Simulation summary

Formula	Space group	Case	Functional	Remark	Result
GaN (gallium mononitride)	-	F–Zn defect pair (F_i–Zn_Ga), global-minimum configuration found for each charge state	HSE06	not checked against measurements	P_min (q = -1, EF at VBM), lowest principal value of the elastic dipole tensor Pij (P > 0 for expansion) 11.1 eV; median eigenvalue of Pij for q = -1 and EF = Ev (positive = lattice expansion) 12.4 eV; highest principal component of the elastic dipole tensor, P_max (charge state -1, Fermi level at the valence band maximum, positive for expansion of the host) 20.4 eV
cubic Cu2O (red copper oxide)	Pn-3m	Zn–Na defect pair (Zn_Cu–Na_Cu), global-minimum configuration found for each charge state	HSEsol	not checked against measurements	P_min (q = -1, EF at VBM), lowest principal value of the elastic dipole tensor Pij (P > 0 for expansion) 3.6 eV; median eigenvalue of Pij for q = -1 and EF = Ev (positive = lattice expansion) 4.2 eV; highest principal component of the elastic dipole tensor, P_max (charge state -1, Fermi level at the valence band maximum, positive for expansion of the host) 5.3 eV
α-quartz SiO2	P3221	Mg on Si's site next to interstitial H, in its lowest form at each charge	HSE06	not checked against measurements	P_min (q = -1, EF at VBM), lowest principal value of the elastic dipole tensor Pij (P > 0 for expansion) 0.0 eV; median eigenvalue of Pij for q = -1 and EF = Ev (positive = lattice expansion) 1.9 eV; highest principal component of the elastic dipole tensor, P_max (charge state -1, Fermi level at the valence band maximum, positive for expansion of the host) 9.1 eV
β-trisilicon tetranitride	-	Fe at the Si position (Fe_Si), global-minimum configuration found for each charge state	DD-r2SCAN	the supercell may bias an open shell's anisotropy; not checked against measurements	P_min (q = -1, EF at VBM), lowest principal value of the elastic dipole tensor Pij (P > 0 for expansion) 9.7 eV; median eigenvalue of Pij for q = -1 and EF = Ev (positive = lattice expansion) 14.2 eV; highest principal component of the elastic dipole tensor, P_max (charge state -1, Fermi level at the valence band maximum, positive for expansion of the host) 15.7 eV
4H-carborundum	-	Mg–Al defect pair (Mg_Si–Al_Si), global-minimum configuration found for each charge state	r2SCAN	the spin is unsure; not checked against measurements	lowest principal value of the force dipole tensor at defect charge q = 0 (positive when it dilates the crystal) 13.7 eV; median of the three elastic dipole tensor eigenvalues for the defect with charge 0 (positive when the crystal tends to expand) 15.3 eV; maximum eigenvalue of the elastic dipole tensor Pij for q = 0 (positive = expansive) 17.3 eV
GaAs (gallium monoarsenide)	-	Te–As defect pair (Te_As–As_Ga), global-minimum configuration found for each charge state	HSE06	-	lowest principal value of the force dipole tensor at defect charge q = 0 (positive when it dilates the crystal) 8.0 eV; median of the three elastic dipole tensor eigenvalues for the defect with charge 0 (positive when the crystal tends to expand) 8.0 eV; maximum eigenvalue of the elastic dipole tensor Pij for q = 0 (positive = expansive) 8.6 eV
c-boron nitride	-	Mg at the B position (Mg_B), global-minimum configuration found for each charge state	HSE06	not checked against measurements	lowest principal value of the force dipole tensor at defect charge q = 0 (positive when it dilates the crystal) 21.6 eV; median of the three elastic dipole tensor eigenvalues for the defect with charge 0 (positive when the crystal tends to expand) 26.7 eV; maximum eigenvalue of the elastic dipole tensor Pij for q = 0 (positive = expansive) 26.7 eV
CuAu-I ordered InGaAs2	P-4m2	Ta on Ga's site, an ordered alloy, in its lowest form at each charge	r2SCAN	not checked against measurements	P_min (q = +1, EF at VBM), lowest principal value of the elastic dipole tensor Pij (P > 0 for expansion) 0.3 eV; median eigenvalue of Pij for q = +1 and EF = Ev (positive = lattice expansion) 4.7 eV; highest principal component of the elastic dipole tensor, P_max (charge state +1, Fermi level at the valence band maximum, positive for expansion of the host) 4.7 eV